We ran optB88-vdW on LiVPtZn (F-43m) and found that its volume per atom is 13.7 A^3/atom.